DFT results

| Formula | Symmetry | Case | Method | Remark | Substitution energy [eV] |
|---|---|---|---|---|---|
| LaSc2BiO6 | Pmm2 | Pb substituting for Bi, 1 in 4 | vdW-DF3-opt1 | - | 1.48 |
| TiVCl6 | C2/m | Zr replacing vanadium, 1 out of 4 | r2SCAN meta-GGA | doubtful: it includes the strain energy of another functional's geometry | -2.00 |
| Al3P2As | P21 | Sn replacing P (site 2 of 2), 1 out of 16 | r2SCAN+D3(BJ)-ATM | doubtful | 3.21 |
| zinc-blende ZnS | F-43m | Cr replacing Zn, 1 out of 16 | DFT-LDA | doubtful: it includes the strain energy of another functional's geometry | 1.93 |
| GeI2 | P63mc | Au replacing Ge, 1 out of 8 | rVV10 | - | 1.52 |
| VFe4Ga3 | I4/mmm | Zn replacing Ga (site 2 of 2), 1 out of 15 | r2SCAN meta-GGA | doubtful: it includes the strain energy of another functional's geometry | 0.21 |
| CaGa2As2 | P63/mmc | Hg replacing Ga, 1 out of 28 | MACE-MPA-0+D3(BJ) (machine-learned potential) | - | 1.07 |
| Zn3Si3WO12 | R3 | Li replacing Zn, 1 out of 6 | HSE06 hybrid DFT | - | 0.98 |
| MgV2P2O10 | C2/m | Cr replacing vanadium, 1 out of 6 | BEEF-vdW | doubtful: it includes the strain energy of another functional's geometry | 2.04 |
| Sn8Ge7Si | P1 | Pb replacing Sn (site 3 of 8), 1 out of 16 | DFT-LDA | - | 0.39 |
| HgCdSTe | R3m | P replacing S, 1 out of 7 | PET-OMAD-S (machine-learned potential) | - | 0.98 |
| NbRu3Si2 | P4/mmm | W replacing Nb, 1 out of 4 | HSE06 hybrid DFT | - | 0.62 |
| karrooite (MgTi2O5) | Cmcm | Ir substituting for Ti, 1 in 12 | HSE06 hybrid DFT | - | 8.64 |
| La2Pt4PdGa3 | C222 | Zn substituting for Ga (8-fold site), 1 in 9 | GGA-PBEsol | - | 0.28 |
| Sr2Au4Ga3Ge | C222 | In replacing Ga (4-fold site), 1 out of 9 | r2SCAN meta-GGA | - | 0.08 |
| BaSr3Zn2 | P4mm | K replacing Sr (13-fold site), 1 out of 12 | GGA-PBEsol | - | 0.76 |